According to LDA, a neutral C vacancy in Al2C (P63/mmc) (54-atom cell) has a near-Fermi-level density of states (DOS, window half-width ≈ 0.4 eV) of 0.160 states/eV per atom.
At the HISS level, Zr6AlO (No. 148) shows a near-Fermi-level density of states (DOS, window half-width ≈ 0.4 eV) of 0.579 states/eV per atom.
At the vdW-DF3-opt1 level, ZrTa3Ir4Si4 (No. 6) shows a near-Fermi-level density of states (DOS, window half-width ≈ 0.4 eV) of 0.421 states/eV per atom.
According to optB88-vdW, InB2P2As (No. 156) has a near-Fermi-level density of states (DOS, window half-width ≈ 0.4 eV) of 0.151 states/eV per atom.
At the r2SCAN level, Fe11Si (No. 65) shows a near-Fermi-level density of states (DOS, window half-width ≈ 0.4 eV) of 0.577 states/eV per atom, a spin polarization near the Fermi level of -41.37 % and a max. atomic spin moment ms of 2.789 μ_B.
According to r2SCAN, Rh6CuAl5 (No. 65) has a near-Fermi-level density of states (DOS, window half-width ≈ 0.4 eV) of 0.257 states/eV per atom.
At the HSE06 level, the point defect V_Se^{0} (site 5 of 5) in NbMo3S3Se5 (No. 8) (24-atom host supercell) shows a near-Fermi-level density of states (DOS, window half-width ≈ 0.4 eV) of 0.264 states/eV per atom.
According to r²SCAN+rVV10, a neutral Ni-on-Cu antisite (site 1 of 2) in Ni3Cu4 (I4/mmm) (35-atom cell) has a near-Fermi-level density of states (DOS, window half-width ≈ 0.4 eV) of 0.813 states/eV per atom, a spin polarization near the Fermi level of -41.35 % and a max. atomic spin moment ms of 0.710 μ_B.